Calculated properties

Crystal & Space group & Case & Theory & Remark & a$_{iso}$(³⁵Cl) [MHz] & Anisotropic HFCC b for ³⁵Cl (A∥ = a$_{iso}$ + 2b) [MHz] \\
\hline
monoclinic ZrO$_{2}$ & P2$_{1}$/c & chlorine substitutional on oxygen complexed with a tantalum substitutional on zirconium, charge +1, spin 1/2, on the O site with 3 Zr at a mean 2.09 Å, about C1 symmetry, nucleus: Cl with 1 Ta at 2.37 Å, 2 Zr at 2.45 to 2.61 Å and 3 O at 2.63 to 2.71 Å, part of the defect, 2.37 Å from the atom with the most spin & PBEsol on HSE06 geometries & the isotropic part lacks core polarization; in a test radical the isotropic part was over 25% off the all-electron value & -4.13 & 1.23 \\
4H-SiC & - & chlorine substitutional on carbon complexed with a phosphorus substitutional on silicon, 4H polytype, charge -1, spin 1/2, on the hexagonal site of C and the quasi-cubic site of Si, about C1 symmetry, nucleus: Cl with 2 Si at 2.11 to 2.41 Å, part of the defect, 2.41 Å from the atom with the most spin & PBEsol on HSE06 geometries & the isotropic part lacks core polarization; in a test radical the isotropic part was over 25% off the all-electron value & 24.1 & 2.85 \\